Relaxed structures from a DFT study of these cases:
- a 2-atom Au cluster on monolayer MoTe2
- a single Au adatom on monolayer MoTe2
- a 3-atom Au cluster on monolayer MoTe2
- a 4-atom Au cluster on monolayer MoTe2
- a 5-atom Au cluster on monolayer MoTe2
- a 6-atom Au cluster on monolayer MoTe2

They can include metastable forms and reference structures, such as a clean host or a free molecule. Learned potentials proposed many of the starting structures, and made any amorphous part.

A slab (Au3Mo16Te32, net moment 1 μB), relaxed in PBEsol:
51
Lattice="13.9651 0 0 6.9826 12.0942 0 0 0 21.7983" pbc="T T F"
Te 1.751 1.009 1.939
Te 5.231 1.011 1.921
Te 8.728 1.013 1.926
Te 12.221 1.011 1.948
Te 3.491 4.027 1.93
Te 6.98 4.025 1.93
Te 10.475 4.038 1.935
Te 13.965 4.041 1.944
Te 8.731 7.046 1.929
Te 15.705 7.04 1.925
Te 5.234 7.054 1.93
Te 6.981 10.079 1.916
Te 17.463 10.08 1.912
Te 12.221 7.062 1.957
Te 10.484 10.077 1.983
Te 13.954 10.075 2.003
Mo 6.975 0.064 3.747
Mo 1.749 3.025 3.74
Mo 5.234 3.019 3.735
Mo 8.731 3.021 3.734
Mo 12.216 3.035 3.744
Mo 3.487 6.04 3.732
Mo 6.981 6.04 3.729
Mo 10.469 6.045 3.746
Mo 15.772 9.038 3.731
Mo 8.688 9.053 3.731
Mo 19.202 9.084 3.726
Mo 6.991 12.081 3.739
Mo 17.444 12.082 3.736
Mo 3.503 0.036 3.756
Mo 13.971 6.053 3.755
Mo 12.203 9.037 3.806
Te 12.218 1.004 5.532
Te 3.497 4.033 5.542
Te 6.979 4.031 5.535
Te 5.236 7.056 5.526
Te 6.966 10.073 5.55
Te 10.404 10.1 5.524
Te 14.04 10.11 5.481
Te 17.478 10.075 5.549
Te 1.736 1.02 5.553
Te 5.238 1.033 5.578
Te 8.74 1.025 5.551
Te 10.464 4.025 5.553
Te 13.971 4.024 5.553
Te 8.706 7.043 5.551
Te 12.213 6.997 5.578
Te 15.734 7.044 5.563
Au 13.533 9.849 8.011
Au 10.914 9.893 8.113
Au 12.242 7.532 8.249

A slab (Au3Mo16Te32, net moment 1 μB), relaxed in rev-vdW-DF2:
51
Lattice="14.1524 0 0 7.0762 12.2564 0 0 0 22.0907" pbc="T T F"
Te 1.765 1.027 1.977
Te 5.31 1.032 1.974
Te 8.848 1.03 1.982
Te 12.379 1.019 1.998
Te 3.541 4.085 1.981
Te 7.08 4.085 1.99
Te 10.61 4.085 1.986
Te 14.15 4.084 1.98
Te 8.844 7.148 1.979
Te 12.376 7.137 1.97
Te 15.934 7.143 1.961
Te 5.31 7.151 1.989
Te 7.073 10.213 1.98
Te 10.597 10.214 1.975
Te 14.157 10.216 2.025
Te 17.701 10.216 1.977
Mo 3.541 0.017 3.776
Mo 7.079 0.053 3.805
Mo 5.305 3.065 3.796
Mo 8.851 3.062 3.803
Mo 12.379 3.073 3.796
Mo 15.921 3.068 3.789
Mo 7.081 6.128 3.791
Mo 10.609 6.128 3.797
Mo 14.167 6.138 3.775
Mo 17.684 6.126 3.791
Mo 8.833 9.181 3.794
Mo 12.339 9.16 3.785
Mo 15.971 9.155 3.792
Mo 19.462 9.2 3.797
Mo 17.674 12.25 3.801
Mo 7.085 12.25 3.796
Te 14.164 10.201 5.5
Te 1.771 1.029 5.602
Te 5.294 1.036 5.616
Te 8.853 1.036 5.627
Te 12.385 1.022 5.598
Te 3.535 4.087 5.602
Te 7.076 4.091 5.606
Te 10.617 4.091 5.613
Te 14.154 4.097 5.597
Te 5.309 7.147 5.6
Te 12.379 7.135 5.609
Te 15.925 7.134 5.616
Te 8.853 7.155 5.626
Te 7.075 10.213 5.613
Te 10.587 10.191 5.591
Te 17.703 10.209 5.618
Au 10.919 8.778 7.904
Au 13.659 9.612 7.968
Au 12.51 8.59 10.045

A slab (Au3Mo16Te32, net moment 1 μB), relaxed in PBEsol:
51
Lattice="13.9651 0 0 6.9826 12.0942 0 0 0 21.7983" pbc="T T F"
Te 1.74 1.004 1.947
Te 5.242 1.005 1.947
Te 8.731 1.002 1.944
Te 12.217 1.002 1.944
Te 6.986 4.02 1.92
Te 10.474 4.027 1.929
Te 13.962 4.02 1.92
Te 5.248 7.075 1.927
Te 8.734 7.061 1.923
Te 12.214 7.061 1.923
Te 15.7 7.075 1.927
Te 6.978 10.083 1.943
Te 13.97 10.083 1.943
Te 17.456 10.079 1.942
Te 3.491 4.025 1.978
Te 10.474 10.089 1.952
Mo 8.726 3.028 3.737
Mo 12.222 3.028 3.736
Mo 6.998 6.032 3.715
Mo 10.474 6.048 3.728
Mo 13.949 6.032 3.714
Mo 17.457 6.096 3.726
Mo 8.721 9.068 3.742
Mo 12.227 9.068 3.742
Mo 17.457 12.09 3.74
Mo 3.491 0.017 3.756
Mo 5.277 3.011 3.758
Mo 15.67 3.011 3.758
Mo 15.719 9.079 3.753
Mo 19.194 9.078 3.753
Mo 6.981 12.09 3.753
Mo 13.966 12.09 3.753
Te 8.734 1.012 5.546
Te 12.213 1.012 5.546
Te 10.474 4.036 5.536
Te 3.491 4.054 5.468
Te 8.731 7.048 5.535
Te 12.217 7.048 5.535
Te 5.256 7.058 5.538
Te 15.692 7.058 5.536
Te 10.474 10.075 5.542
Te 1.734 0.998 5.567
Te 5.249 0.997 5.567
Te 7.006 4.041 5.555
Te 13.942 4.041 5.554
Te 17.457 10.026 5.616
Te 6.982 10.074 5.557
Te 13.966 10.075 5.557
Au 17.454 8.019 7.648
Au 3.494 5.118 7.804
Au 17.464 6.602 9.874

A slab (Au3Mo16Te32, net moment 1 μB), relaxed in rev-vdW-DF2:
51
Lattice="14.1524 0 0 7.0762 12.2564 0 0 0 22.0907" pbc="T T F"
Te 1.762 1.013 1.985
Te 5.314 1.013 1.985
Te 8.843 1.026 1.985
Te 12.386 1.026 1.984
Te 3.538 4.076 2.014
Te 7.081 4.082 1.968
Te 10.614 4.087 1.981
Te 14.147 4.082 1.969
Te 5.314 7.157 1.97
Te 8.847 7.153 1.98
Te 12.381 7.153 1.98
Te 15.914 7.158 1.97
Te 7.076 10.215 1.982
Te 10.614 10.218 1.995
Te 14.153 10.216 1.982
Te 17.691 10.221 1.993
Mo 3.538 0.012 3.8
Mo 10.615 0.023 3.788
Mo 5.349 3.046 3.798
Mo 15.88 3.045 3.798
Mo 8.841 3.073 3.792
Mo 12.387 3.072 3.792
Mo 7.079 6.119 3.781
Mo 10.615 6.131 3.789
Mo 14.15 6.12 3.781
Mo 17.69 6.166 3.782
Mo 5.313 9.187 3.792
Mo 8.839 9.192 3.796
Mo 12.39 9.192 3.796
Mo 15.915 9.188 3.793
Mo 7.072 12.249 3.8
Mo 14.157 12.248 3.801
Te 3.538 4.088 5.52
Te 1.758 1.008 5.618
Te 5.318 1.009 5.617
Te 8.844 1.032 5.606
Te 12.384 1.032 5.607
Te 7.09 4.094 5.615
Te 10.614 4.091 5.6
Te 14.138 4.093 5.614
Te 5.315 7.148 5.611
Te 8.843 7.146 5.6
Te 12.386 7.146 5.6
Te 15.914 7.149 5.611
Te 7.072 10.206 5.614
Te 10.614 10.213 5.601
Te 14.157 10.206 5.614
Te 17.69 10.191 5.594
Au 17.684 8.684 7.833
Au 3.545 5.095 7.923
Au 17.695 6.906 9.751

A slab (Au4Mo16Te32), relaxed in r2SCAN+rVV10:
52
Lattice="14.1584 0 0 7.0792 12.2615 0 0 0 22.1" pbc="T T F"
Te 1.773 1.029 1.999
Te 5.304 1.02 2.015
Te 8.852 1.02 1.998
Te 12.389 1.033 1.994
Te 3.542 4.082 1.992
Te 7.078 4.082 2.013
Te 10.628 4.086 1.994
Te 14.163 4.088 2.006
Te 8.853 7.136 1.981
Te 5.306 7.153 1.993
Te 12.383 7.152 2.007
Te 15.922 7.151 1.993
Te 7.084 10.225 2.036
Te 10.628 10.217 1.99
Te 14.152 10.221 1.995
Te 17.685 10.226 1.995
Mo 10.627 0.012 3.792
Mo 14.157 0.052 3.804
Mo 1.782 3.066 3.797
Mo 5.295 3.067 3.805
Mo 8.872 3.059 3.788
Mo 12.39 3.068 3.798
Mo 7.086 6.14 3.79
Mo 10.607 6.123 3.796
Mo 14.159 6.133 3.794
Mo 17.69 6.12 3.783
Mo 8.893 9.156 3.784
Mo 12.387 9.204 3.795
Mo 15.913 9.193 3.787
Mo 19.431 9.192 3.79
Mo 10.606 12.25 3.802
Mo 14.164 12.258 3.799
Te 7.115 10.215 5.509
Te 1.779 1.038 5.604
Te 5.306 1.015 5.594
Te 8.853 1.024 5.593
Te 12.383 1.041 5.607
Te 3.537 4.095 5.607
Te 7.086 4.087 5.573
Te 10.626 4.088 5.598
Te 14.163 4.092 5.589
Te 5.293 7.138 5.573
Te 8.846 7.141 5.613
Te 12.384 7.15 5.585
Te 15.928 7.153 5.594
Te 10.626 10.208 5.597
Te 14.155 10.215 5.595
Te 17.665 10.215 5.578
Au 6.561 9.343 7.866
Au 6.563 5.2 7.972
Au 18.074 9.206 8.106
Au 5.485 7.262 9.053

A slab (Au4Mo16Te32), relaxed in r2SCAN+rVV10:
52
Lattice="14.1584 0 0 7.0792 12.2615 0 0 0 22.1" pbc="T T F"
Te 1.777 1.021 2.004
Te 5.301 1.033 1.983
Te 8.86 1.031 1.981
Te 12.388 1.022 2.031
Te 3.538 4.086 2.003
Te 7.081 4.084 2.012
Te 10.614 4.091 1.996
Te 14.161 4.094 2.004
Te 12.38 7.138 1.991
Te 15.934 7.14 1.984
Te 5.308 7.155 2.012
Te 8.848 7.152 2.007
Te 7.08 10.212 1.997
Te 10.601 10.218 1.991
Te 14.156 10.216 2.025
Te 17.711 10.223 1.982
Mo 7.081 0.056 3.774
Mo 1.769 3.065 3.8
Mo 5.3 3.058 3.798
Mo 8.862 3.055 3.798
Mo 12.382 3.099 3.797
Mo 7.08 6.132 3.799
Mo 10.619 6.124 3.8
Mo 14.162 6.144 3.795
Mo 17.688 6.126 3.798
Mo 8.844 9.199 3.8
Mo 12.34 9.168 3.784
Mo 15.977 9.17 3.776
Mo 19.465 9.212 3.798
Mo 7.105 12.239 3.797
Mo 17.667 12.244 3.802
Mo 10.632 12.258 3.795
Te 12.398 1.027 5.548
Te 14.159 10.219 5.466
Te 1.784 1.019 5.594
Te 5.315 1.023 5.597
Te 8.843 1.024 5.616
Te 3.539 4.087 5.597
Te 7.08 4.083 5.588
Te 10.613 4.09 5.606
Te 14.163 4.101 5.594
Te 12.383 7.149 5.598
Te 5.306 7.155 5.588
Te 8.848 7.152 5.595
Te 15.933 7.156 5.598
Te 7.079 10.211 5.606
Te 10.612 10.215 5.598
Te 17.698 10.213 5.617
Au 11.28 0.386 7.858
Au 14.477 10.405 7.97
Au 16.542 11.605 9.26
Au 14.549 10.47 10.536

A slab (Au4Mo16Te32), relaxed in r2SCAN+rVV10:
52
Lattice="14.1584 0 0 7.0792 12.2615 0 0 0 22.1" pbc="T T F"
Te 1.779 1.02 1.985
Te 5.309 1.023 1.999
Te 8.839 1.019 1.979
Te 12.39 1.023 2.041
Te 3.538 4.091 2
Te 7.078 4.092 1.999
Te 10.614 4.096 1.983
Te 14.163 4.095 1.986
Te 5.31 7.154 2.012
Te 8.85 7.152 2.004
Te 12.389 7.152 2.027
Te 15.929 7.151 2.002
Te 7.085 10.204 1.998
Te 10.613 10.224 2
Te 14.163 10.223 1.998
Te 17.693 10.203 1.995
Mo 3.535 0.007 3.793
Mo 7.084 0.006 3.791
Mo 5.308 3.067 3.791
Mo 8.854 3.055 3.777
Mo 12.387 3.125 3.796
Mo 15.922 3.057 3.783
Mo 7.086 6.134 3.8
Mo 10.6 6.114 3.802
Mo 14.178 6.115 3.802
Mo 17.692 6.134 3.8
Mo 8.85 9.189 3.803
Mo 12.388 9.228 3.791
Mo 15.926 9.189 3.799
Mo 19.468 9.205 3.802
Mo 7.127 12.233 3.795
Mo 17.649 12.235 3.789
Te 12.386 1.018 5.479
Te 1.779 1.029 5.601
Te 5.311 1.026 5.585
Te 8.842 1.028 5.597
Te 3.535 4.082 5.585
Te 7.085 4.081 5.583
Te 10.603 4.084 5.606
Te 14.169 4.085 5.608
Te 8.852 7.147 5.607
Te 15.928 7.149 5.605
Te 5.31 7.152 5.592
Te 12.39 7.157 5.556
Te 7.086 10.208 5.604
Te 10.617 10.229 5.595
Te 14.162 10.229 5.592
Te 17.689 10.211 5.6
Au 12.345 5.832 7.859
Au 12.261 1.337 7.983
Au 12.233 3.736 9.261
Au 12.04 1.449 10.538

A slab (Au4Mo16Te32), relaxed in PBEsol:
52
Lattice="13.9651 0 0 6.9826 12.0942 0 0 0 21.7983" pbc="T T F"
Te 1.748 1.015 1.936
Te 5.231 1.005 1.95
Te 8.732 1.006 1.934
Te 12.22 1.018 1.929
Te 3.493 4.031 1.934
Te 10.483 4.033 1.93
Te 13.971 4.033 1.941
Te 8.729 7.037 1.921
Te 5.234 7.055 1.938
Te 12.214 7.054 1.945
Te 15.71 7.052 1.936
Te 10.481 10.077 1.926
Te 13.959 10.08 1.931
Te 17.446 10.085 1.935
Te 6.981 4.029 1.956
Te 6.985 10.083 1.985
Mo 10.483 0.013 3.739
Mo 1.756 3.025 3.743
Mo 8.755 3.017 3.734
Mo 12.221 3.027 3.742
Mo 3.489 6.04 3.74
Mo 10.46 6.04 3.744
Mo 13.965 6.049 3.742
Mo 6.987 6.062 3.745
Mo 8.776 9.027 3.734
Mo 12.217 9.079 3.74
Mo 15.696 9.068 3.735
Mo 19.161 9.059 3.746
Mo 10.46 12.082 3.746
Mo 13.971 12.09 3.743
Mo 13.961 0.057 3.753
Mo 5.219 3.022 3.751
Te 5.234 0.998 5.547
Te 8.732 1.01 5.546
Te 6.99 4.026 5.521
Te 13.969 4.036 5.543
Te 12.214 7.054 5.54
Te 7.019 10.076 5.461
Te 13.961 10.075 5.549
Te 17.421 10.076 5.537
Te 1.756 1.026 5.559
Te 12.212 1.032 5.563
Te 3.488 4.036 5.565
Te 10.485 4.032 5.553
Te 5.225 7.04 5.56
Te 8.725 7.043 5.578
Te 15.709 7.059 5.553
Te 10.482 10.069 5.554
Au 6.471 9.156 7.795
Au 6.472 5.122 7.893
Au 17.786 9.021 8.013
Au 5.389 7.134 9.05

A slab (Au4Mo16Te32), relaxed in rev-vdW-DF2:
52
Lattice="14.1524 0 0 7.0762 12.2564 0 0 0 22.0907" pbc="T T F"
Te 1.773 1.029 1.98
Te 5.302 1.018 1.996
Te 8.848 1.018 1.979
Te 12.383 1.032 1.973
Te 3.54 4.084 1.976
Te 7.075 4.082 1.998
Te 10.623 4.086 1.975
Te 14.157 4.086 1.986
Te 8.847 7.132 1.966
Te 12.378 7.149 1.989
Te 15.918 7.147 1.978
Te 5.305 7.151 1.98
Te 7.079 10.219 2.025
Te 10.623 10.213 1.971
Te 14.147 10.215 1.978
Te 17.68 10.219 1.978
Mo 10.624 0.011 3.788
Mo 14.149 0.057 3.8
Mo 1.78 3.066 3.793
Mo 5.29 3.065 3.801
Mo 8.87 3.056 3.784
Mo 12.384 3.067 3.793
Mo 3.533 6.12 3.786
Mo 7.082 6.14 3.795
Mo 10.602 6.12 3.794
Mo 14.152 6.13 3.792
Mo 8.893 9.151 3.783
Mo 12.382 9.201 3.793
Mo 15.908 9.19 3.787
Mo 19.419 9.184 3.796
Mo 10.601 12.244 3.798
Mo 14.158 12.252 3.796
Te 7.112 10.213 5.517
Te 1.777 1.039 5.617
Te 5.304 1.014 5.606
Te 8.851 1.022 5.605
Te 12.377 1.042 5.619
Te 3.535 4.092 5.621
Te 7.083 4.082 5.582
Te 10.622 4.086 5.611
Te 14.156 4.09 5.601
Te 5.292 7.137 5.603
Te 8.844 7.139 5.63
Te 12.379 7.148 5.598
Te 15.919 7.15 5.608
Te 10.622 10.204 5.612
Te 14.149 10.211 5.608
Te 17.658 10.212 5.596
Au 6.569 9.349 7.913
Au 6.561 5.165 8.031
Au 18.05 9.227 8.186
Au 5.487 7.251 9.122

A slab (Au4Mo16Te32), relaxed in PBEsol:
52
Lattice="13.9651 0 0 6.9826 12.0942 0 0 0 21.7983" pbc="T T F"
Te 1.753 1.006 1.942
Te 5.23 1.018 1.921
Te 8.739 1.015 1.922
Te 3.49 4.031 1.939
Te 10.469 4.034 1.933
Te 13.967 4.038 1.942
Te 12.213 7.042 1.928
Te 15.716 7.044 1.922
Te 8.727 7.054 1.943
Te 6.982 10.073 1.933
Te 10.459 10.079 1.927
Te 17.468 10.083 1.923
Te 12.218 1.007 1.979
Te 6.986 4.026 1.95
Te 5.234 7.06 1.95
Te 13.962 10.076 1.977
Mo 6.984 0.059 3.728
Mo 1.746 3.024 3.745
Mo 5.228 3.016 3.743
Mo 8.743 3.012 3.746
Mo 12.212 3.062 3.747
Mo 6.984 6.048 3.744
Mo 10.475 6.041 3.744
Mo 17.445 6.043 3.743
Mo 13.969 6.062 3.742
Mo 12.166 9.04 3.737
Mo 15.763 9.043 3.73
Mo 8.723 9.074 3.744
Mo 19.199 9.09 3.746
Mo 7.012 12.068 3.746
Mo 10.489 12.09 3.742
Mo 17.421 12.074 3.754
Te 13.964 10.078 5.424
Te 1.762 1.006 5.549
Te 12.232 1.015 5.501
Te 6.983 4.027 5.541
Te 13.972 4.046 5.549
Te 5.233 7.058 5.541
Te 8.727 7.054 5.547
Te 5.239 1.013 5.556
Te 8.724 1.012 5.583
Te 3.492 4.031 5.551
Te 10.467 4.039 5.564
Te 12.212 7.045 5.555
Te 15.716 7.054 5.556
Te 6.985 10.069 5.564
Te 10.461 10.078 5.555
Te 17.459 10.073 5.584
Au 11.091 0.36 7.772
Au 14.269 10.257 7.923
Au 16.303 11.434 9.246
Au 14.308 10.294 10.492

A slab (Au4Mo16Te32), relaxed in rev-vdW-DF2:
52
Lattice="14.1524 0 0 7.0762 12.2564 0 0 0 22.0907" pbc="T T F"
Te 1.776 1.02 1.987
Te 5.298 1.033 1.965
Te 8.854 1.031 1.965
Te 12.383 1.021 2.019
Te 3.536 4.084 1.985
Te 7.078 4.082 1.995
Te 10.61 4.089 1.977
Te 14.155 4.093 1.987
Te 8.844 7.149 1.989
Te 12.376 7.135 1.973
Te 15.927 7.137 1.966
Te 5.305 7.153 1.995
Te 7.077 10.208 1.977
Te 10.598 10.215 1.973
Te 14.15 10.211 2.017
Te 17.702 10.217 1.966
Mo 7.077 0.06 3.776
Mo 1.769 3.064 3.798
Mo 5.298 3.057 3.795
Mo 8.861 3.055 3.795
Mo 12.376 3.101 3.796
Mo 7.077 6.129 3.796
Mo 10.615 6.122 3.796
Mo 14.156 6.144 3.794
Mo 17.68 6.124 3.795
Mo 8.84 9.196 3.796
Mo 12.33 9.162 3.786
Mo 15.974 9.163 3.778
Mo 19.459 9.21 3.795
Mo 7.104 12.231 3.796
Mo 17.656 12.237 3.801
Mo 10.63 12.252 3.793
Te 14.152 10.215 5.477
Te 1.783 1.018 5.607
Te 5.311 1.026 5.614
Te 8.84 1.027 5.631
Te 12.393 1.027 5.559
Te 3.538 4.085 5.609
Te 7.078 4.08 5.6
Te 10.608 4.091 5.621
Te 14.157 4.099 5.607
Te 8.844 7.149 5.605
Te 12.377 7.142 5.612
Te 15.927 7.149 5.614
Te 5.304 7.153 5.6
Te 7.078 10.206 5.621
Te 10.604 10.212 5.612
Te 17.693 10.207 5.632
Au 11.269 0.382 7.9
Au 14.445 10.383 8.013
Au 16.524 11.59 9.342
Au 14.498 10.434 10.607

A slab (Au5Mo16Te32, net moment 1 μB), relaxed in r2SCAN+rVV10:
53
Lattice="14.1584 0 0 7.0792 12.2615 0 0 0 22.1" pbc="T T F"
Te 1.778 1.02 2.019
Te 5.319 1.023 1.995
Te 8.852 1.021 1.987
Te 12.393 1.025 2.008
Te 3.532 4.082 2.008
Te 7.067 4.086 2.004
Te 10.611 4.089 2.008
Te 14.161 4.095 2.019
Te 5.303 7.143 2.004
Te 8.846 7.151 1.994
Te 12.385 7.16 1.986
Te 15.935 7.161 1.995
Te 7.077 10.21 2.007
Te 10.623 10.211 1.986
Te 14.163 10.221 1.996
Te 17.699 10.221 1.987
Mo 7.089 0.004 3.788
Mo 1.774 3.068 3.815
Mo 5.301 3.062 3.802
Mo 8.831 3.052 3.792
Mo 12.381 3.074 3.803
Mo 7.081 6.132 3.799
Mo 10.617 6.149 3.788
Mo 17.69 6.125 3.802
Mo 14.156 6.17 3.787
Mo 8.863 9.186 3.789
Mo 12.389 9.196 3.787
Mo 15.937 9.203 3.789
Mo 19.448 9.188 3.792
Mo 10.651 12.24 3.787
Mo 7.083 12.25 3.802
Mo 17.688 12.256 3.788
Te 1.802 1.005 5.568
Te 5.327 1.014 5.593
Te 8.852 1.019 5.602
Te 12.374 1.013 5.577
Te 3.544 4.09 5.609
Te 7.073 4.084 5.594
Te 10.585 4.087 5.571
Te 14.161 4.124 5.567
Te 5.304 7.148 5.594
Te 8.85 7.153 5.596
Te 12.385 7.171 5.594
Te 15.93 7.172 5.593
Te 7.062 10.19 5.573
Te 10.633 10.206 5.594
Te 14.163 10.221 5.581
Te 17.697 10.223 5.602
Au 0.849 0.963 8.055
Au 10.977 2.99 8.053
Au 13.652 3.316 8.052
Au 20.46 11.077 8.058
Au 12.477 1.076 9.063

A slab (Au5Mo16Te32, net moment 1 μB), relaxed in r2SCAN+rVV10:
53
Lattice="14.1584 0 0 7.0792 12.2615 0 0 0 22.1" pbc="T T F"
Te 1.783 1.02 2.012
Te 5.316 1.024 1.998
Te 8.844 1.024 1.984
Te 12.384 1.024 1.989
Te 3.539 4.085 2.005
Te 7.07 4.085 2.007
Te 10.611 4.088 2.023
Te 14.164 4.095 2.023
Te 5.309 7.144 2.01
Te 8.848 7.153 2.01
Te 12.376 7.161 1.99
Te 15.939 7.164 1.986
Te 7.08 10.206 1.985
Te 10.619 10.211 1.991
Te 14.158 10.219 2
Te 17.702 10.219 1.99
Mo 7.087 0.006 3.79
Mo 10.605 0.002 3.779
Mo 8.828 3.046 3.799
Mo 1.786 3.066 3.812
Mo 5.303 3.062 3.804
Mo 12.383 3.051 3.806
Mo 7.083 6.126 3.805
Mo 10.62 6.148 3.806
Mo 17.688 6.128 3.8
Mo 14.161 6.184 3.779
Mo 5.312 9.198 3.79
Mo 8.847 9.203 3.797
Mo 12.381 9.195 3.792
Mo 15.938 9.199 3.787
Mo 7.072 12.243 3.774
Mo 10.648 12.236 3.79
Te 14.175 4.126 5.537
Te 1.771 0.991 5.554
Te 5.323 1.013 5.595
Te 8.852 1.011 5.603
Te 12.381 0.988 5.581
Te 3.549 4.092 5.612
Te 7.072 4.081 5.601
Te 10.59 4.071 5.579
Te 5.306 7.156 5.589
Te 8.844 7.164 5.601
Te 12.39 7.172 5.6
Te 15.933 7.175 5.595
Te 7.073 10.219 5.592
Te 10.623 10.209 5.599
Te 14.163 10.22 5.579
Te 17.7 10.226 5.585
Au 0.84 0.741 8
Au 11.072 2.98 8.005
Au 13.799 3.225 7.956
Au 12.571 1.316 9.334
Au 6.986 11.526 9.933

A slab (Au5Mo16Te32, net moment 1 μB), relaxed in r2SCAN+rVV10:
53
Lattice="14.1584 0 0 7.0792 12.2615 0 0 0 22.1" pbc="T T F"
Te 1.764 1.036 2.018
Te 5.318 1.031 1.987
Te 8.847 1.021 2.007
Te 12.385 1.022 2.017
Te 3.547 4.097 2.003
Te 7.08 4.084 2.008
Te 10.617 4.084 2.016
Te 14.149 4.082 1.974
Te 8.842 7.135 1.985
Te 12.398 7.14 2.018
Te 5.317 7.157 2.001
Te 15.941 7.154 2.002
Te 7.06 10.22 1.985
Te 10.616 10.216 1.999
Te 14.171 10.221 1.987
Te 17.695 10.22 2.008
Mo 3.562 0.022 3.786
Mo 5.311 3.06 3.8
Mo 8.844 3.06 3.805
Mo 12.403 3.074 3.808
Mo 15.905 3.118 3.788
Mo 3.554 6.139 3.796
Mo 7.082 6.13 3.798
Mo 10.594 6.132 3.804
Mo 14.193 6.084 3.788
Mo 8.807 9.172 3.773
Mo 12.418 9.205 3.786
Mo 15.925 9.2 3.8
Mo 19.468 9.199 3.798
Mo 7.068 12.24 3.804
Mo 14.151 12.257 3.793
Mo 17.691 12.259 3.805
Te 1.768 1.047 5.541
Te 12.41 7.138 5.541
Te 10.614 10.215 5.471
Te 5.317 1.027 5.611
Te 8.837 1.015 5.598
Te 12.383 1.019 5.597
Te 3.544 4.101 5.589
Te 7.076 4.087 5.596
Te 10.614 4.084 5.598
Te 14.156 4.086 5.621
Te 5.315 7.156 5.596
Te 8.833 7.152 5.607
Te 15.942 7.15 5.589
Te 7.071 10.205 5.607
Te 14.167 10.223 5.611
Te 17.696 10.215 5.597
Au 2.245 0.336 8.039
Au 12.032 7.907 8.039
Au 10.693 10.261 8.05
Au 11.397 9.082 10.319
Au 10.023 11.459 10.319

A slab (Au5Mo16Te32, net moment 1 μB), relaxed in PBEsol:
53
Lattice="13.9651 0 0 6.9826 12.0942 0 0 0 21.7983" pbc="T T F"
Te 5.247 1.008 1.933
Te 8.737 1.005 1.928
Te 3.476 4.022 1.947
Te 6.969 4.028 1.937
Te 10.469 4.03 1.949
Te 5.228 7.045 1.937
Te 8.727 7.054 1.926
Te 12.218 7.062 1.921
Te 15.716 7.064 1.932
Te 6.979 10.074 1.95
Te 10.479 10.074 1.921
Te 13.973 10.083 1.931
Te 17.458 10.088 1.928
Te 1.75 1.007 1.964
Te 12.224 1.01 1.956
Te 13.966 4.036 1.964
Mo 6.995 0.005 3.735
Mo 5.227 3.019 3.745
Mo 8.707 3.01 3.737
Mo 6.985 6.048 3.738
Mo 17.448 6.041 3.745
Mo 10.474 6.068 3.733
Mo 13.962 6.086 3.736
Mo 8.746 9.06 3.732
Mo 12.223 9.073 3.728
Mo 15.721 9.079 3.735
Mo 19.18 9.06 3.737
Mo 10.505 12.072 3.736
Mo 17.45 12.09 3.747
Mo 1.746 3.024 3.772
Mo 12.212 3.029 3.759
Mo 6.983 12.085 3.759
Te 1.779 0.986 5.533
Te 5.256 1.001 5.547
Te 6.973 4.031 5.545
Te 10.434 4.034 5.526
Te 13.963 4.072 5.532
Te 5.232 7.047 5.545
Te 8.729 7.055 5.548
Te 12.216 7.08 5.547
Te 15.714 7.075 5.547
Te 6.965 10.042 5.524
Te 10.493 10.063 5.547
Te 13.97 10.082 5.535
Te 8.731 1.01 5.563
Te 12.207 1.001 5.561
Te 3.499 4.036 5.565
Te 17.459 10.08 5.563
Au 0.817 0.924 7.999
Au 10.764 2.909 7.966
Au 13.43 3.267 7.997
Au 20.116 10.892 7.963
Au 12.27 1.038 9.021

A slab (Au5Mo16Te32, net moment 0.9 μB), relaxed in rev-vdW-DF2:
53
Lattice="14.1524 0 0 7.0762 12.2564 0 0 0 22.0907" pbc="T T F"
Te 1.775 1.019 2.003
Te 5.317 1.022 1.978
Te 8.851 1.019 1.973
Te 12.387 1.024 1.993
Te 3.528 4.08 1.99
Te 7.064 4.083 1.985
Te 10.607 4.086 1.991
Te 14.153 4.091 2.003
Te 5.299 7.14 1.985
Te 8.843 7.148 1.973
Te 12.38 7.157 1.966
Te 15.928 7.158 1.978
Te 7.074 10.207 1.991
Te 10.62 10.207 1.966
Te 14.159 10.217 1.979
Te 17.691 10.22 1.973
Mo 7.087 0.005 3.788
Mo 1.772 3.066 3.814
Mo 5.298 3.06 3.798
Mo 8.827 3.05 3.79
Mo 12.376 3.069 3.804
Mo 7.078 6.129 3.794
Mo 10.614 6.148 3.784
Mo 17.682 6.122 3.799
Mo 14.149 6.167 3.784
Mo 8.862 9.182 3.784
Mo 12.385 9.193 3.783
Mo 15.931 9.199 3.788
Mo 19.439 9.184 3.79
Mo 7.077 12.247 3.803
Mo 10.646 12.234 3.784
Mo 17.683 12.252 3.793
Te 1.799 1.002 5.582
Te 5.322 1.014 5.606
Te 8.848 1.02 5.618
Te 12.373 1.015 5.605
Te 3.543 4.088 5.622
Te 7.068 4.083 5.606
Te 10.582 4.086 5.583
Te 14.151 4.122 5.582
Te 5.302 7.144 5.606
Te 8.847 7.15 5.608
Te 12.381 7.17 5.606
Te 15.922 7.167 5.606
Te 7.061 10.185 5.583
Te 10.63 10.201 5.606
Te 14.157 10.216 5.594
Te 17.691 10.217 5.618
Au 0.862 0.957 8.112
Au 10.94 2.995 8.107
Au 13.645 3.332 8.111
Au 20.441 11.043 8.105
Au 12.458 1.067 9.127
